crystal	case	functional	remark	electric quadrupole coupling constant C_Q of the O-17 nucleus [MHz]	asymmetry ηQ of the quadrupole coupling tensor
amorphous InGaZnO4	O atom (bonded to 3 In and 1 Zn; 3.92 Å from the defect) at interstitial H (charge -1; as H on metal; nearest metals In at 1.9 Å, In at 2.0 Å, Zn at 3.3 Å, Zn at 3.3 Å and Ga at 3.3 Å)	DFT (r2SCAN)	such values missed their lab check; a learned potential made the glass; usually not the lowest form at this charge	3.47	0.84